We ran r²SCAN+SOC on a neutral platinum vacancy (VPt) (site 3 of 4) in Ti<sub>2</sub>Pt<sub>9</sub>In in P4/mmm (24-atom supercell) and found that its density of states within about 0.4 eV of the Fermi energy is 0.436 states/eV per atom.